- hexagonal ordered In₀.₅Ga₀.₅Se (P6̄m2, hexagonal), +1.6% biaxial strain in the (0001) plane, other dimensions held: PBEsol+D3(BJ) hole effective mass mh* harmonically averaged over directions 0.134 m0
- In3GaP4 (Amm2), +1.5% biaxial strain in the (001) plane, other dimensions held: DFT-LDA hole effective mass mh* harmonically averaged over directions 0.107 m0, strain energy 5.362 meV/atom, direction-averaged in-plane stress σip (positive for tension) 2.314 GPa
- pyrochlore La2Ti2O7 (Fd-3m): MS2 hole effective mass mh* harmonically averaged over directions 0.677 m0
- Mg2HfGeO6 (R3): GGA-PBE (remark: doubtful) hole effective mass mh* harmonically averaged over directions 5.027 m0